AsB2Sb in R3m | r2SCAN | lattice parameter a 3.558 Å | length of lattice vector c 17.46 Å | crystallographic density D_x 5.681 g/cc | mean nearest-neighbor separation 2.121 Å | distance from arsenic to the closest atom in its first coordination shell 2.059 Å | maximum first-shell bond length around arsenic 2.158 Å